Calculated properties

crystal, space group, theory, remark, formation energy referenced to the R-3m phases of NiCu₂Sn₄ and NiCu₂Sb₄ [meV atom⁻¹]
Ni₂Cu₄Sn₇Sb, Pm, SOGGA11, doubtful: it includes the strain energy of another functional's geometry, 6.694